Task: estimate the MACE-MPA-0 (machine-learned potential) result for the (10-10) YbZnSn surface (P6_3mc) (4.0 Å film).
Answer: surface energy 0.97 J/m²

Task: estimate the r²SCAN result for a neutral Ni_Al center in RuNiGaAl (Pmmm) (32-atom cell).
Answer: mean outward shift of the defect site's first shell of neighbours 0.000 Å and largest shift of a host atom 0.047 Å